Calculated properties

r2SCAN run on intermetallic BaPd₂Al₂ (space group I4/mmm) finished: mean ε2 of the transitions between bands from 800 to 2500 nm = 26.2, mean absorption of a small sphere in water from 700 to 1350 nm = 4.7 μm² per μm³, mean absorption of a small sphere in water from 400 to 700 nm = 40.4 μm² per μm³
r²SCAN+rVV10 run on tetragonal YC2 (space group I4/mmm) finished: mean ε2 of the transitions between bands from 800 to 2500 nm = 1.0, mean absorption of a small sphere in water from 700 to 1350 nm = 1.2 μm² per μm³, mean absorption of a small sphere in water from 400 to 700 nm = 81.2 μm² per μm³
r2SCAN run on Sn12As2P7 (space group P-3m1) finished: mean ε2 of the transitions between bands from 800 to 2500 nm = 48.6, mean absorption of a small sphere in water from 700 to 1350 nm = 2.7 μm² per μm³, mean absorption of a small sphere in water from 400 to 700 nm = 7.8 μm² per μm³
r2SCAN run on Sr2ScPd7P3 (space group I-4m2) finished: mean ε2 of the transitions between bands from 800 to 2500 nm = 30.6, mean absorption of a small sphere in water from 700 to 1350 nm = 6.5 μm² per μm³, mean absorption of a small sphere in water from 400 to 700 nm = 20.7 μm² per μm³
r2SCAN run on BaOsO₃ (barium osmium oxide) (space group Pm-3m) finished: mean ε2 of the transitions between bands from 800 to 2500 nm = 14.0, mean absorption of a small sphere in water from 700 to 1350 nm = 20.9 μm² per μm³, mean absorption of a small sphere in water from 400 to 700 nm = 13.7 μm² per μm³
r2SCAN run on Cu₃FeS₈ (copper iron sulfide) (space group R-3) finished: mean ε2 of the transitions between bands from 800 to 2500 nm = 10.9, mean absorption of a small sphere in water from 700 to 1350 nm = 11.9 μm² per μm³, mean absorption of a small sphere in water from 400 to 700 nm = 12.4 μm² per μm³